Calculated properties

Calculations on the (10-10) surface of La3Pt2NiSn3 [P-62m] (19.7 Å film) with r²SCAN yield a mean nearest-neighbour (NN) spacing of 2.886 angstrom, a height difference between the highest and lowest nuclei in the film of 18.43 angstrom and a smallest interatomic separation of 2.705 angstrom. With PBEsol, we obtain for the GdS2 (001) surface [#14] (15.5 Å slab) a mean nearest-neighbour (NN) spacing of 2.499 angstrom, a height difference between the highest and lowest nuclei in the film of 13.87 angstrom and a smallest interatomic separation of 2.158 angstrom. Calculations on the ZnCu2I4 (101) surface [#121] (10.6 Å slab) with HSE06 yield a mean nearest-neighbour (NN) spacing of 2.574 angstrom, a height difference between the highest and lowest nuclei in the film of 9.682 angstrom and a smallest interatomic separation of 2.534 angstrom. With r²SCAN, we obtain for the (001) surface of MoAl2 [Cmcm] (9.2 Å film) a mean nearest-neighbour (NN) spacing of 2.600 angstrom, a height difference between the highest and lowest nuclei in the film of 7.460 angstrom and a smallest interatomic separation of 2.578 angstrom. With PBEsol, we obtain for the (010) surface of CoNiCu4 [Cm] (4.9 Å film) a mean nearest-neighbour (NN) spacing of 2.363 angstrom, a height difference between the highest and lowest nuclei in the film of 3.611 angstrom and a smallest interatomic separation of 2.196 angstrom. Calculations on the RuMoNb3 (110) surface [#63] (8.7 Å slab) with r²SCAN yield a mean nearest-neighbour (NN) spacing of 2.617 angstrom, a height difference between the highest and lowest nuclei in the film of 7.908 angstrom and a smallest interatomic separation of 2.538 angstrom. With r²SCAN, we obtain for the GaCr2V2Se8 (110) surface [#44] (5.0 Å slab) a mean nearest-neighbour (NN) spacing of 2.401 angstrom, a height difference between the highest and lowest nuclei in the film of 3.048 angstrom and a smallest interatomic separation of 2.326 angstrom. With PBEsol, we obtain for the ScRbGeBr6 (11-20) surface [#149] (3.5 Å slab) a mean nearest-neighbour (NN) spacing of 2.578 angstrom, a height difference between the highest and lowest nuclei in the film of 3.419 angstrom and a smallest interatomic separation of 2.464 angstrom.